Simulation summary

[PBEsol at r2SCAN's lattice] beta-Si3N4, (Mg_Si + Hf_Si) complex, charge -1, C1 but nearly Cs symmetry, local vibrational mode: the 2nd highest of 2, mostly of atoms other than the defect's Mg: harmonic wavenumber = 1178 1/cm
[rev-vdW-DF2] (101) surface of α-cristobalite SiO2 with 4.9 Q³ silanols/nm², band of the O-H stretch of OH bonded to Si (3 modes per cell) at the reacting site before the step O-H* + SiPh(OMe)3 → O-SiPh(OMe)2* + MeOH, computational cell 1.6 nm² in area (remark: such values missed their lab check in r2SCAN+rVV10): mean harmonic wavenumber weighted by IR intensity = 3622 1/cm
[ωB97X-D3(BJ)] gaseous HfClBr2⁺, singlet, cation of: dibromochlorohafnium: harmonic wave number ν̃ of vibration 1 of 6 in order of increasing energy = 59 1/cm, harmonic wave number ν̃ of vibration 2 of 6 in order of increasing energy = 77 1/cm, harmonic wave number ν̃ of vibration 3 of 6 in order of increasing energy = 95 1/cm, harmonic wave number ν̃ of vibration 4 of 6 in order of increasing energy = 299 1/cm, harmonic wave number ν̃ of vibration 5 of 6 in order of increasing energy = 324 1/cm, harmonic wave number ν̃ of vibration 6 of 6 in order of increasing energy = 448 1/cm
[r2SCAN+rVV10] Si(001)-2×1 surface without adsorbates, band of the antisymmetric B-H stretch of BH2 bonded to Si (one mode per cell) at the reacting site after the step BH3(g) → BH2* + H* (at the two atoms of one dimer (bare Si and bare Si)), computational cell 2.4 nm² in area (remark: the product may have lower forms): harmonic wavenumber = 2656 1/cm, band position with Morse anharmonic correction = 2556 1/cm, vibrational wavenumber in the harmonic approximation with hydrogen exchanged for deuterium = 1988 1/cm
[DFT-PBEsol] fluorinated wurtzite ZnO(0001), with 5.6 bridging F per nm², band of the symmetric Zn-F stretch of F bonded to three Zn (mixed with the motion of the slab's own bonds; 6 modes per cell), computational cell 1.1 nm² in area (remark: such values missed their lab check in r2SCAN+rVV10; the slab has an unscreened polarization field; less sure, as it couples to atoms that were held): mean harmonic wavenumber weighted by IR intensity = 355 1/cm
[RPBE at r2SCAN's lattice] 4H-SiC, (C_Si + As_Si) complex, 4H polytype, charge +1, C1 symmetry, local vibrational mode: the 2nd highest of 6 found about its light atoms, mostly of atoms other than the defect's C, in a phonon gap (remark: its lab check passed, but had no case like this; the defect has a further local mode, which wasn't calculated): harmonic wavenumber = 709 1/cm
[ωB97X-D3(BJ)] gaseous RuO2⁺, doublet, cation of: ruthenium dioxide: harmonic wave number ν̃ of vibration 1 of 3 in order of increasing energy = 303 1/cm, harmonic wave number ν̃ of vibration 2 of 3 in order of increasing energy = 990 1/cm, harmonic wave number ν̃ of vibration 3 of 3 in order of increasing energy = 1120 1/cm
[DFT-r2SCAN] corundum (Al2O3), (H_i + Cl_O) complex, charge +2, C1 symmetry, local vibrational mode: the highest of 3, mainly a stretch of O-H (remark: rough, as the stretch pulls hard on its neighbours): harmonic wavenumber = 3308 1/cm, harmonic vibrational frequency of the deuterated defect (H → D) = 2409 1/cm, harmonic LVM frequency with one ¹⁶O located 0.99 Å from the defect H replaced by ¹⁸O = 3298 1/cm
[ωB97X-D3(BJ)] gaseous SiOFBr, name: bromofluorooxosilicon: harmonic wave number ν̃ of vibration 1 of 6 in order of increasing energy = 220 1/cm, harmonic wave number ν̃ of vibration 2 of 6 in order of increasing energy = 285 1/cm, harmonic wave number ν̃ of vibration 3 of 6 in order of increasing energy = 321 1/cm, harmonic wave number ν̃ of vibration 4 of 6 in order of increasing energy = 488 1/cm, harmonic wave number ν̃ of vibration 5 of 6 in order of increasing energy = 912 1/cm, harmonic wave number ν̃ of vibration 6 of 6 in order of increasing energy = 1322 1/cm
[PBEsol at r2SCAN's lattice] monoclinic HfO2, (H_i + H_i) complex, charge 0, C1 symmetry, local vibrational mode: the 2nd highest of 4, a rattling of H2 mixed with its rotation, which is far from harmonic: harmonic wavenumber = 1212 1/cm
[RPBE at r2SCAN's lattice] C in Fd-3m, Be on C's site next to interstitial H, charge -1, Cs symmetry, local vibrational mode: the 3rd highest of 3: harmonic wavenumber = 1393 1/cm
[DFT-PBEsol] AlN(10-10) passivated with one NH2 group on every outermost Al and one H atom on every outermost N, band of the Al-N stretch of NH bonded to Al and Hf (mixed with the motion of the slab's own bonds; one mode per cell) at the reacting site after the step N-H* + Hf(NMe2)4 → N-Hf(NMe2)3* + HNMe2, computational cell 0.9 nm² in area (remark: the product may have lower forms): harmonic wavenumber = 784 1/cm